Computed values

CaIrO3 (P6322), S substituting for O, 1 in 18 by HSEsol -> near-Fermi-level density of states (DOS, window half-width ≈ 0.4 eV) 0.317 states/eV per atom
tribarium silicate (I4/mcm), substitutional Cu on the Si site (CuSi), substitution level 1/4 by optPBE-vdW -> total spin magnetic moment of the cell 2.999 μB, maximum local spin moment 0.942 μB
K2TiF5 (Immm), (100) surface, 8.0 Å film by HSE06 -> surface energy σ 0.4 J/m^2
(1 0 0) Na4InBr5 surface (I4/m), film thickness 4.8 Å by sX-LDA -> electron affinity (EA) 2.6 eV